DFT results

Formula  Symmetry  Case  Theory  Remark  Result
MoSiGe  Cmmm, No. 65  -  PBEsol+DMFT  -  largest long-lived d-shell local moment in the paramagnetic state 0.055 μB; largest instantaneous d-shell moment m_inst 1.690 μB; m*/m_band 1.061
CrMoNbTa(110) surface  F-43m, No. 216  slab thickness = 4.4 Å  SevenNet-l3i5 (machine-learned potential)  -  surface energy σ 1.98 J m-2
Cd4SSe3  Amm2, No. 38  neutral S-on-Se antisite defect (site 1 of 2), 32 atoms per supercell  DFT-HSE06  -  theoretical widest gap in the density of states around E_F 1.567 eV; theoretical HOMO-LUMO energy gap ΔE_HL 1.567 eV
Sc2Y3(001) surface  C2/c, No. 15  slab thickness = 12.4 Å  DFT-r2SCAN  -  density of states N(E) averaged over approximately E_F ± 0.2 eV 1.851 states/eV per atom
IrCa4O6  R-3c, No. 167  Bi atom occupying an Ir lattice site, 1/4 substitution  DFT-PBEsol  -  substitution energy E_sub 0.73 eV
Lu4Y4C3N  C2/m, No. 12  -  BEEF-vdW  -  density of states N(E) averaged over approximately E_F ± 0.4 eV 0.707 states/eV per atom
MoLiRbO4  Cc, No. 9  Pd atom occupying a Li lattice site, 1/4 substitution  DFT-HSE06  -  substitution energy E_sub 4.36 eV
AlTiBrCl5  P1, No. 1  -  PBEsol+DMFT  -  largest long-lived d-shell local moment in the paramagnetic state 0.996 μB; largest instantaneous d-shell moment m_inst 1.397 μB
CdZn15S10Te6  P3m1, No. 156  middle pair  DFT-HSE06  -  a 8.106 Å; lattice constant c 26.49 Å; minimum distance between the two cadmium atoms 5.597 Å
Sn6Ru4Gd(001) surface  I-42m, No. 121  slab thickness = 9.8 Å  DFT-PBEsol  -  surface energy σ 1.61 J m-2
Al4ZnTi5  P4/mmm, No. 123  -  DFT-r2SCAN  -  a 2.808 Å; lattice constant c 20.13 Å
ZnCu2CaBa2O6(101) surface  P4/mmm, No. 123  slab thickness = 11.0 Å  DFT-HSE06  doubtful  work function 3.33 eV